DFT results

## sublimation 2 Pr(C2H12B2N)3(s) → Pr2B12C12H72N6(g) (C2H12B2N has SMILES [BH3-][N+]([BH3-])(C)C), chain compound of P21/c symmetry, 4 formula units per primitive unit cell
r2SCAN-D4//rev-vdW-DF2 results
remark: the same calculation in rev-vdW-DF2 missed its lab check on differences between like compounds
static sublimation energy (no vibrations): 162.0 kJ/mol
sublimation enthalpy at 298 K (estimated as the static energy minus 2RT): 157.0 kJ/mol

## Pt2Al3 in P-3m1, point defect Al_Pt
RPBE + defect scattering theory results
remark: not checked against measurements
residual resistivity in the dilute limit (averaged over directions): 8.84 μΩ cm per at.%

## gas-phase ion-pair formation e⁻ + IrCp2 → IrCp⁺ + Cp⁻ + e⁻
r2SCAN-D4//ωB97X-D3(BJ) results
remark: not checked against measurements
thermochemical threshold energy at 0 K: 9.34 eV

## InGaZnO4 (amorphous), Zn atom (neighbours O at 1.86, 1.97, 2.01 and 2.06 Å; H at 1.85 Å; nearest metal Zn at 2.81 Å; 1.85 Å from the defect) at interstitial H (charge 0; as H on metal; nearest metals Zn at 1.9 Å, In at 2.7 Å, Ga at 2.9 Å, Ga at 3.2 Å and In at 3.2 Å)
HSE06 on r2SCAN geometries results
remark: a learned potential made the glass; the structure isn't a minimum in HSE06; the isotropic part lacks core polarization; this form is never the stable one in HSE06
isotropic ⁶⁷Zn hyperfine coupling: -57.8 MHz
principal ⁶⁷Zn hyperfine value (smallest in size): -43.9 MHz
principal ⁶⁷Zn hyperfine value (middle in size): -59.0 MHz
principal ⁶⁷Zn hyperfine value (largest in size): -70.6 MHz